First-principles data

DFT-r2SCAN run on Ir3TiCa2Ge4 (P-4m2) finished: electronic density of states at the Fermi level N(E_F) = 0.57 per eV per atom
DFT-r2SCAN run on Cu3LuBa2O7 (Pmmm) finished: electronic density of states at the Fermi level N(E_F) = 0.19 per eV per atom
r²SCAN+rVV10 run on Ni2Sr2Ge (R-3m) finished: electronic density of states at the Fermi level N(E_F) = 0.66 per eV per atom
DFT-r2SCAN run on PtV6Sb (Pm-3) finished: electronic density of states at the Fermi level N(E_F) = 0.98 per eV per atom
DFT-r2SCAN run on Sn2InLa9 (P4/mmm) finished: electronic density of states at the Fermi level N(E_F) = 1.15 per eV per atom
DFT-r2SCAN run on GaInCa (P-6m2) finished: electronic density of states at the Fermi level N(E_F) = 0.10 per eV per atom
DFT-r2SCAN run on Pd12GeBi3 (P4/mmm) finished: electronic density of states at the Fermi level N(E_F) = 0.69 per eV per atom
DFT-r2SCAN run on Al3Pt5La2 (Ibam) finished: electronic density of states at the Fermi level N(E_F) = 0.55 per eV per atom
DFT-r2SCAN run on Zn3CoY4 (P4/mmm) finished: electronic density of states at the Fermi level N(E_F) = 0.71 per eV per atom
DFT-r2SCAN run on SmCo3P2 (Pmmn) finished: electronic density of states at the Fermi level N(E_F) = 0.48 per eV per atom
DFT-r2SCAN run on Fe2V5 (C2/m) finished: electronic density of states at the Fermi level N(E_F) = 0.70 per eV per atom
DFT-r2SCAN run on Cu4RhNi4 (I4/mmm) finished: electronic density of states at the Fermi level N(E_F) = 0.99 per eV per atom
DFT-r2SCAN run on ordered MnFeNiGa0.5Al0.5 (P-4m2) finished: electronic density of states at the Fermi level N(E_F) = 0.58 per eV per atom
DFT-r2SCAN run on AlInY2C (P4/mmm) finished: electronic density of states at the Fermi level N(E_F) = 0.22 per eV per atom
DFT-r2SCAN run on Pt9FeZr2 (P4/mmm) finished: electronic density of states at the Fermi level N(E_F) = 0.35 per eV per atom
DFT-r2SCAN run on YNi2Ga2 (I4/mmm) finished: electronic density of states at the Fermi level N(E_F) = 0.61 per eV per atom
DFT-r2SCAN run on NbTi3B4 (Amm2) finished: electronic density of states at the Fermi level N(E_F) = 0.45 per eV per atom
DFT-r2SCAN run on Zr3Fe2Cu2P4 (P-3m1) finished: electronic density of states at the Fermi level N(E_F) = 0.37 per eV per atom
r²SCAN+U run on Ba4LaTi5O15 (C2/m) finished: electronic density of states at the Fermi level N(E_F) = 0.14 per eV per atom
DFT-r2SCAN run on Ga9Rh2 (P2_1/c) finished: electronic density of states at the Fermi level N(E_F) = 0.22 per eV per atom
DFT-r2SCAN run on Pt2PrB2C (I4/mmm) finished: electronic density of states at the Fermi level N(E_F) = 0.35 per eV per atom
DFT-r2SCAN run on InPd2Sr8 (C2/m) finished: electronic density of states at the Fermi level N(E_F) = 0.80 per eV per atom
DFT-r2SCAN run on Sn2Cu2Gd (P4/nmm) finished: electronic density of states at the Fermi level N(E_F) = 0.30 per eV per atom
DFT-r2SCAN run on Ti3PdN (Cmcm) finished: electronic density of states at the Fermi level N(E_F) = 0.69 per eV per atom